rev-vdW-DF2 predicts that scission of surface-bound SiH3SiH2SiH2 into surface-bound SiH3SiH2 and SiH2 on the Ni/Si termination of NiSi(111) (remark: this method missed its lab check; the surface itself rearranges) has a barrier height from the adsorbed reactant to the transition state of 0.44 eV.
rev-vdW-DF2//r2SCAN+rVV10 gives Si2Cl6 adsorbed on Ge(100)-(2×1), with one Cl on each dimer atom (coverage 0.78 per nm², intact) (remark: not checked against measurements) an E_slab+ads − E_slab − E_ads,free of -0.34 eV.
LAK + a wind-force scattering model predicts that the exchange of a solute W atom with a neighboring Ru vacancy in elemental ruthenium in P6_3/mmc (d = 2.7 Å, Δ(x, y, z) = (1, 1, 0) in fractional coordinates) (remark: the same calculation in r2SCAN missed its lab check; its sign is often wrong in transition metals) has a wind effective charge–resistivity product K for current along the hop direction (negative if the atom is pushed with the electrons) of 160 uOhm cm.
LC-ωPBE-D3(BJ)/SMD//B3LYP-D4 gives Al–N bond cleavage in [Al(OH)3–NH2]⁻ (a cluster model of AlN in alkaline solution) by aqueous OH⁻ (microsolvated by 3 additional H2O, c(etchant) = 1 mol/L, bond hydrolysis) (remark: this method missed its lab check; the change with temperature is unreliable; continuum solvation is poor at so high a charge; the metal has fewer neighbors than in many solids, so may react far more easily than its film; the metal may hold too few waters; ωB97M-V's barriers on metals are below measured ones) a base-10 logarithm of the per-bond Eyring rate in s⁻¹ at 80 °C and an etchant concentration of 1 mol L⁻¹ of 10.7.
r2SCAN+rVV10//rev-vdW-DF2 predicts that Br/NbSi2(10-12) adlayer system with atomic Br on the Si termination (1.53 nm² of surface per periodic cell) (remark: not checked against measurements; the surface itself rearranges) has an average formation energy per adsorbate at a coverage of 6.5 nm⁻², relative to gas-phase Br2 of -2.04 eV, an average formation energy per adsorbate at a coverage of 7.8 nm⁻², relative to gas-phase Br2 of -1.88 eV and an average formation energy per adsorbate at a coverage of 9.1 nm⁻², relative to gas-phase Br2 of -1.71 eV.
r2SCAN + Boltzmann transport with a constant mean free path gives N1 Ni2 W3 in P4_132 (crystal structure from r2SCAN) (remark: not checked against measurements) a relative resistivity change in a transverse magnetic field (orbital effect, averaged over three axes, B times mean free path of 100 T nm) of 2.3 %, a relative resistivity change in a transverse magnetic field (orbital effect, averaged over three axes, B times mean free path of 1000 T nm) of 66 %, a longitudinal Lorentz-force magnetoresistance Δρ/ρ0 (three-axis mean, B × mean free path = 100 T nm) of 1.7 % and a longitudinal Lorentz-force magnetoresistance Δρ/ρ0 (three-axis mean, B × mean free path = 1000 T nm) of 25 %.
ωB97M-V//ωB97X-D3(BJ) gives the gas-phase dissociative electron attachment e⁻ + GaH2Et → GaHEt⁻ + H (remark: not checked against measurements) a thermochemical threshold at 0 K of 2.32 eV.
rev-vdW-DF2//r2SCAN+rVV10 predicts that the etch step (*Si)GeHF2 → *SiH + GeF2(g) (GeF2 leaving) on Si(111):H with one H per top Si (simulation cell with a 1.15 nm² cross-section parallel to the surface) (remark: not checked against measurements) has a ΔE to the adsorbed final state, prior to desorption of 0.16 eV.
r2SCAN+rVV10//rev-vdW-DF2 predicts that the breakup of surface-bound CH3C(O)CHC(CH2)O into an adsorbed CH3C(O)CHCCH2 fragment and one oxygen adatom on the scandium/silicon-terminated (010) face of ScSi (c the shortest axis, b the longest) (remark: the same calculation in rev-vdW-DF2 missed its lab check; the program warned about an electronic state) has a barrier height from the adsorbed reactant to the transition state of 1.30 eV.
rev-vdW-DF2 predicts that Si replacing one Ni atom at a depth of 0.7 Å in Ni-terminated δ-Ni2Si(100) (indexed with b < a < c) (remark: this method missed its lab check on pure metals; the clean slab may be magnetic) has a substitution energy of Si for Ni relative to solid Si and ferromagnetic bulk Ni of 0.30 eV.
r²SCAN gives an O vacancy near the interface of amorphous HfO2 on amorphous SiO2 (5.5 Å into the amorphous HfO2 from interface 1, at a site bonded to 3 Hf) (remark: one site in one model; a lower structure may be missing; the same calculation in HSE06 missed its lab check) a thermodynamic transition level ε(+2/+1) relative to the valence band maximum of amorphous HfO2 of 2.92 eV.
r²SCAN gives Ni in an interstitial position in diamond (carbon) (remark: a lower state may be missing) a N_unpaired (q = +1) of 1, a N_unpaired (q = 0) of 0.0 and a local magnetic moment on the Ni atom in charge state +1, within its PAW sphere of 0.30 μB.
r2SCAN+rVV10 predicts that polar orthorhombic (Pca21) HfO2 with Mn on 3.12% of the cation sites and compensating vacancies on 1.56% of the O sites (zero stress, one Hf31MnO63 SQS supercell, best unconstrained minimum-energy path found for switching 32 f.u.) (remark: not checked against measurements) has an energy barrier for polarization reversal of 55.0 meV per formula unit.
r²SCAN predicts that slip by 1/3[1-100] on (0001) in ZnO in P63mc (in the glide set, under 2% tensile biaxial strain in the plane) (remark: not checked against measurements) has an unstable stacking energy, atoms relaxed only perpendicular to the fault plane of 946 mJ/m², a fraction of the full slip at which the generalized stacking fault energy peaks, relaxed only along the normal of 0.5, a peak restoring shear stress from the GSFE curve, normal-only relaxation of 16.11 GPa and a generalized stacking fault energy (GSFE) at the end of the slip path, relaxed only normal to the fault plane of 102 mJ/m².
DD-PBE0 on HSE06 geometries predicts that Hf-site Cr in monoclinic hafnium(IV) oxide in P2_1/c (charge -1, spin 3/2, about C1 symmetry, nucleus: Cr with 6 O at 1.92 to 2.23 Å, part of the defect and with the most spin) (remark: transition-metal guests' couplings missed their lab check; the orbital term is left out, and may be large) has a ⁵³Cr isotropic HFCC a_iso of 31.5 MHz and a chromium-53 anisotropic hyperfine coupling T (A∥ = a_iso + 2T) of -1.21 MHz.
transition-state theory on rev-vdW-DF2 with r2SCAN+rVV10's prefactor predicts that a single O atom adsorbed on the pristine β-Si3N4(0001) surface (remark: the same calculation in r2SCAN+rVV10 missed its lab check on barriers; the surface is metastable, as it has a lower form) has a site-to-site jump frequency per path along the easiest direction at 25 °C of 5.7e-11 s⁻¹, a site-to-site jump frequency per path along the easiest direction at 100 °C of 2.6e-06 s⁻¹, a site-to-site jump frequency per path along the easiest direction at 250 °C of 0.54 s⁻¹ and a site-to-site jump frequency per path along the easiest direction at 400 °C of 480 s⁻¹.
HSE06 on r2SCAN geometries gives an O atom (bonded to 1 In and 3 Zn; 3.79 Å from the defect) at an O vacancy holding one H (charge +1; as H on metal; the missing O was bonded to 1 In and 3 Zn; nearest metals Zn at 1.8 Å, Zn at 2.0 Å, In at 2.2 Å, Zn at 2.6 Å and Ga at 3.3 Å) in am-InGaZnO4 (remark: such values missed their lab check; a learned potential made the glass; the sign means little, as η is near 1) a nuclear quadrupole coupling constant C_Q of ¹⁷O of -2.42 MHz.
r2SCAN+rVV10 predicts that the reaction O-[C2H6ClSi]* + MoO2Cl2 → O-MoO2Cl* + [C2H6ClSi]Cl at a full inhibitor layer of dichlorodimethylsilane (bound by SiMe2Cl2 + H* → SiC2H6Cl* + HCl; 3.6 per nm²) on amorphous Al2O3 with 7.2 OH per nm² (1.11 nm² cell) (remark: one patch of a glass that a learned potential made; the slab has a lower form) has a q_Bader of the reacting O atom at the transition state of -1.34 e, a q_Bader of the reacting Si atom at the transition state of 2.92 e, a q_Bader of the reacting Mo atom at the transition state of 2.59 e and a q_Bader of the reacting Cl atom at the transition state of -0.72 e.
scalar-relativistic PBE0 predicts that a single gas-phase pair of neutral Na and Fe atoms (lowest-lying state found, measured from the free-atom dissociation limit) (remark: not checked against measurements) has an interatomic potential at 1 Å of 51.96 eV, an interatomic potential at 1.1 Å of 32.98 eV, an interatomic potential at 1.2 Å of 21.19 eV, an interatomic potential at 1.3 Å of 14.12 eV, an interatomic potential at 1.4 Å of 9.257 eV and an interatomic potential at 1.5 Å of 6.139 eV.
r²SCAN gives antipolar orthorhombic (Pbca) ZrO2 with Gd on 6.25% of the cation sites, Sc on 6.25% of the cation sites and compensating vacancies on 3.12% of the O sites (stress-free, one quasi-random Zr28Gd2Sc2O62 cell) (remark: not checked against measurements) a min(apc, bpc, cpc) of 5.089 Å, an intermediate pseudocubic lattice parameter of 5.130 Å and a longest pseudocubic lattice constant of 5.258 Å.
harmonic transition-state theory on r2SCAN+rVV10//rev-vdW-DF2 predicts that H2O* + O* → 2 OH* on the Mo(110) surface (remark: the same calculation in rev-vdW-DF2 missed its lab check on barriers; a lower minimum lies just before the saddle) has a log10 of the forward rate constant in s⁻¹ at 200 °C, per site at unit coverages of 10.6, a log10 of the forward rate constant in s⁻¹ at 300 °C, per site at unit coverages of 10.8 and a log10 of the forward rate constant in s⁻¹ at 400 °C, per site at unit coverages of 10.9.
HSE06 on r2SCAN geometries gives a Zn atom (bonded to 4 O; 3.99 Å from the defect) at an O vacancy holding two H (charge 0; as two H on metals; the missing O was bonded to 3 In and 1 Zn; nearest metals In at 2.1 Å, Zn at 2.1 Å, In at 2.2 Å, In at 2.6 Å and Zn at 2.9 Å) in amorphous indium-zinc oxide (1:3 In:Zn) (remark: such values missed their lab check; a learned potential made the glass) a ⁶⁷Zn C_Q of -11.8 MHz.
LAK on r2SCAN geometries predicts that an O atom (bonded to 1 Ga and 2 Zn; 3.01 Å from the defect) at interstitial H (charge -1; as a hydroxyl; nearest metals Ga at 2.3 Å, Zn at 2.5 Å, Zn at 2.8 Å, Zn at 2.9 Å and Zn at 3.0 Å) in amorphous Ga-Zn oxide (Ga:Zn = 1:1) (remark: such values missed their lab check; a learned potential made the glass; metals trap two of the electrons, and in HSE06 such forms are almost never as stable as charge +1; includes a lasting rearrangement of the glass) has a nuclear quadrupole coupling constant C_Q of ¹⁷O of 4.70 MHz.
ωB97M-V//ωB97X-D3(BJ) gives the gas-phase dissociative electron attachment e⁻ + InCl2(StBu) → InCl2⁻ + StBu (remark: not checked against measurements) a thermochemical threshold at 0 K of -0.37 eV.
transition-state theory on optB88-vdW//r2SCAN+rVV10 gives MoO2Cl2 adsorbed on a full inhibitor layer of ethanol (bound by EtOH + OH* → C2H5O* + H2O; 4.7 per nm²), less one molecule per cell, on amorphous Ta2O5 with 4.7 OH per nm² (1.27 nm² cell, gas at 10 Pa) (remark: not checked against measurements; one patch of a glass that a learned potential made; the slab has a lower form; with estimated vibrations) a log10 θeq of the intact molecule at 400 °C, neglecting reactions of -6.1.
GGA-PBEsol predicts that polar orthorhombic Hf0.5Zr0.5O2 whose cation sites are 12.5% Al and 6.25% Ce, with 3.12% of the O sites vacant to compensate (zero stress, one Hf13Zr13Al4Ce2O62 SQS supercell, coherent switching, oxygen moving across the cation planes, Pbcm pathway) (remark: not checked against measurements) has an energy barrier for polarization reversal of 160.4 meV per formula unit, an energy of the switched state referenced to the as-built state, dopants staying on the same sites of -0.2 meV per formula unit and a Ps along c (ΔP/2) of 83.9 μC cm⁻².
HSE06 on r2SCAN+rVV10 geometries gives yttrium-doped wurtzite GaN (8.33% of cation sites) ((0001) film, εxx = εyy = +3%, single SQS cell (Ga44Y4N48), lowest unconstrained switching pathway found, 48 f.u. switched) a calculated band gap (at the transition state) of 2.61 eV.
PBEsol ΔSCF on r2SCAN+rVV10 geometries gives a C atom (in CO; bonded to O, and to Ir of the surface; one of 2 alike) of reacted W(CO)6 (split into C4O4W (on Ir and O) and 2 × CO (on Ir)) on 0.25 ML O(fcc)/Ir(111)-(2×2) (at a coverage of 0.98/nm²) (remark: its lab check passed, but had no case like this; other products may be lower) a C 1s BE (vs. EF, one-point calibration to experiment) of 286.12 eV.
PBEsol ΔSCF on HSE06 geometries predicts that a Si atom (bonded to 3 O at 1.62 to 1.65 Å; 1.4 Å from the defect's centre; 4.0 Å into the amorphous SiO2 from the interface at the Ga face (0001) of GaN) at an O vacancy (charge 0; 3.6 Å into the amorphous SiO2 from the interface at the Ga face (0001) of GaN) in a stack of SiO2 on the polar faces of GaN (remark: atoms' shifts narrowly missed their lab check; one small model of the interface; the frozen core made Si's shifts 12% too large in test molecules) has a Si 2p core-level shift (CLS) referenced to the same atom in the defect-free cell of -0.87 eV, a Si 2p initial-state shift referenced to the same atom without the defect of -0.17 eV and a core-hole screening contribution to the Si 2p shift with respect to the same atom in the absence of the defect of -0.70 eV.
scalar-relativistic MP2 gives an isolated pair of neutral Ne and Hf atoms (lowest electronic state found, relative to the separate atoms) (remark: not checked against measurements) an interatomic potential at 0.25 Å of 6886.2 eV, an interatomic potential at 0.3 Å of 4437.7 eV, an interatomic potential at 0.35 Å of 2936.6 eV, an interatomic potential at 0.4 Å of 2017.4 eV, an interatomic potential at 0.45 Å of 1432.9 eV and an interatomic potential at 0.5 Å of 1041.0 eV.
HSE06+D3(BJ) gives the oxygen dangling bond (two aluminum neighbors) with added hydrogen close to the interface of amorphous Al2O3 on single-layer WSe2 (depth in a-Al2O3 = 1.5 Å, relative to interface 1) (remark: one site in one model; shallow levels aren't counted; a lower structure may be missing) a stable charge state across the band gap of monolayer WSe2 of 0.00 e.
r2SCAN+rVV10 predicts that monoclinic HfO2, space group P21/c, doped with strontium (6.25% of cation sites) and containing 3.12% compensating oxygen vacancies (Hf30Sr2O62 SQS supercell, one configuration, matched to the polar phase's (111) plane at 0% biaxial strain, own lowest-energy orientation) (remark: the monoclinic phase is strongly distorted) has a ⟨Z*⟩ of Sr of 2.61 e, a ⟨Z*⟩ of Hf of 5.12 e and a ⟨Z*⟩ of O of -2.56 e.